Computed values

At the r2SCAN level, ScPtAs in P6̄2m, No. 189 shows a 4p orbital population per As atom (occupied states) of 3.9 and a centre of gravity of the occupied As 4p states with respect to the Fermi energy of -4.54 eV.
At the r2SCAN level, IrPdPt in C2/m, No. 12 shows a 5d orbital population per Ir atom (occupied states) of 7.8, a centre of gravity of the occupied Ir 5d states with respect to the Fermi energy of -3.40 eV, a 4d orbital population per Pd atom (occupied states) of 9.2, a centre of gravity of the occupied Pd 4d states with respect to the Fermi energy of -3.14 eV, a 5d orbital population per Pt atom (occupied states) of 8.9 and a centre of gravity of the occupied Pt 5d states with respect to the Fermi energy of -3.75 eV.
According to r2SCAN+rVV10, C8H7EuO9S in P-1 has a 5d orbital population per Eu atom (occupied states) of 1.1, a barycentre of the filled part of the Eu 5d band referenced to the valence band edge E_v of -3.90 eV, a 4f orbital population per Eu atom (occupied states) of 6.2, a barycentre of the filled part of the Eu 4f band referenced to the valence band edge E_v of -0.76 eV, a 1s orbital population per H atom (occupied states) of 0.5 and a barycentre of the filled part of the H 1s band referenced to the valence band edge E_v of -5.86 eV.
At the r2SCAN level, Sr₃Ag₄Sn₄ in Immm, No. 71 shows a 4d orbital population per Ag atom (occupied states) of 9.8, a centre of gravity of the occupied Ag 4d states with respect to the Fermi energy of -4.69 eV, a 5s orbital population per Sn atom (occupied states) of 1.6, a centre of gravity of the occupied Sn 5s states with respect to the Fermi energy of -7.10 eV, a 5p orbital population per Sn atom (occupied states) of 3.5 and a centre of gravity of the occupied Sn 5p states with respect to the Fermi energy of -1.79 eV.
At the r2SCAN+rVV10 level, C12H33F12N6NaO12Si2 in P-1 shows a 2p orbital population per N atom (occupied states) of 3.8, a barycentre of the filled part of the N 2p band referenced to the valence band edge E_v of -7.24 eV, a 1s orbital population per H atom (occupied states) of 0.5, a barycentre of the filled part of the H 1s band referenced to the valence band edge E_v of -6.31 eV, a 2p orbital population per F atom (occupied states) of 5.7 and a barycentre of the filled part of the F 2p band referenced to the valence band edge E_v of -3.76 eV.
At the r2SCAN level, YMgCuAu in F4̄3m, No. 216 shows a 4d orbital population per Y atom (occupied states) of 2.6, a centre of gravity of the occupied Y 4d states with respect to the Fermi energy of -2.32 eV, a 3d orbital population per Cu atom (occupied states) of 9.8, a centre of gravity of the occupied Cu 3d states with respect to the Fermi energy of -2.88 eV, a 5d orbital population per Au atom (occupied states) of 9.6 and a centre of gravity of the occupied Au 5d states with respect to the Fermi energy of -5.08 eV.
At the r2SCAN level, K₄Tl₃ScO₈ in R3̄m, No. 166 shows a 3d orbital population per Sc atom (occupied states) of 1.1, a barycentre of the filled part of the Sc 3d band referenced to the valence band edge E_v of -2.11 eV, a 2p orbital population per O atom (occupied states) of 5.0 and a barycentre of the filled part of the O 2p band referenced to the valence band edge E_v of -1.56 eV.
At the r2SCAN level, Mg5Zn4Sn in P4/mmm shows a 3d orbital population per Zn atom (occupied states) of 10, a centre of gravity of the occupied Zn 3d states with respect to the Fermi energy of -7.69 eV, a 5s orbital population per Sn atom (occupied states) of 1.8, a centre of gravity of the occupied Sn 5s states with respect to the Fermi energy of -7.28 eV, a 5p orbital population per Sn atom (occupied states) of 3.4 and a centre of gravity of the occupied Sn 5p states with respect to the Fermi energy of -3.26 eV.
At the r2SCAN+rVV10 level, Rb3Pu3SnTe8 in R-3m shows a 4p orbital population per Rb atom (occupied states) of 6.0, a centre of gravity of the occupied Rb 4p states with respect to the Fermi energy of -11.45 eV, a 6d orbital population per Pu atom (occupied states) of 2.1, a 5f orbital population per Pu atom (occupied states) of 5.2, a centre of gravity of the occupied Pu 5f states with respect to the Fermi energy of -1.04 eV and a 5s orbital population per Sn atom (occupied states) of 1.5.
At the r2SCAN level, Sr₂PtAmO₆ in P2₁/c, No. 14 shows a 2p orbital population per O atom (occupied states) of 4.9 and a barycentre of the filled part of the O 2p band referenced to the valence band edge E_v of -3.34 eV.
According to r2SCAN+rVV10, Sr5Si2As6 in Pbam has a 3p orbital population per Si atom (occupied states) of 2.5, a 4s orbital population per As atom (occupied states) of 1.7, a centre of gravity of the occupied As 4s states with respect to the Fermi energy of -10.25 eV, a 4p orbital population per As atom (occupied states) of 4.4 and a centre of gravity of the occupied As 4p states with respect to the Fermi energy of -2.10 eV.
According to r2SCAN, LaTiSbO₆ in P3̄1c, No. 163 has a 5s orbital population per Sb atom (occupied states) of 0.7, a barycentre of the filled part of the Sb 5s band referenced to the valence band edge E_v of -6.98 eV, a 5p orbital population per Sb atom (occupied states) of 1.0, a barycentre of the filled part of the Sb 5p band referenced to the valence band edge E_v of -4.00 eV, a 2p orbital population per O atom (occupied states) of 4.9 and a barycentre of the filled part of the O 2p band referenced to the valence band edge E_v of -1.70 eV.
At the r2SCAN level, ZrTeO₅ in C2/c, No. 15 shows a 4d orbital population per Zr atom (occupied states) of 1.7, a barycentre of the filled part of the Zr 4d band referenced to the valence band edge E_v of -3.64 eV, a 5s orbital population per Te atom (occupied states) of 0.6, a barycentre of the filled part of the Te 5s band referenced to the valence band edge E_v of -10.03 eV, a 5p orbital population per Te atom (occupied states) of 1.2 and a barycentre of the filled part of the Te 5p band referenced to the valence band edge E_v of -6.09 eV.
At the r2SCAN level, Sr₃Ga₂Ge₂ in C2/m, No. 12 shows a 4p orbital population per Ge atom (occupied states) of 3.5 and a centre of gravity of the occupied Ge 4p states with respect to the Fermi energy of -1.87 eV.
At the r2SCAN level, ordered Mg₀.₈Zn₀.₂Cu in P4/mmm, No. 123 shows a 3d orbital population per Cu atom (occupied states) of 9.9, a centre of gravity of the occupied Cu 3d states with respect to the Fermi energy of -3.23 eV, a 3d orbital population per Zn atom (occupied states) of 10 and a centre of gravity of the occupied Zn 3d states with respect to the Fermi energy of -7.64 eV.
According to r2SCAN+rVV10, Tl₂CO₃ in C2/m, No. 12 has a 6s orbital population per Tl atom (occupied states) of 1.7, a barycentre of the filled part of the Tl 6s band referenced to the valence band edge E_v of -2.93 eV, a 6p orbital population per Tl atom (occupied states) of 0.7, a barycentre of the filled part of the Tl 6p band referenced to the valence band edge E_v of -3.32 eV, a 2p orbital population per C atom (occupied states) of 1.4 and a barycentre of the filled part of the C 2p band referenced to the valence band edge E_v of -6.10 eV.